Calculated properties

Crystal; Case; Theory; Remark; Substitutional silicon–rhodium vacancy pair energy relative to the most stable silicon state there [eV]
Si diffusion along the coincidence interface of Rh(111) with bcc Ta(110); near-coincidence match 6:5, rotated through 19.5°, Ta layer strained in plane by -0.4% and -2.4%; r²SCAN; "this method missed its lab check; an idealized interface; metastable, as the host can rebuild around the defect"; 1.11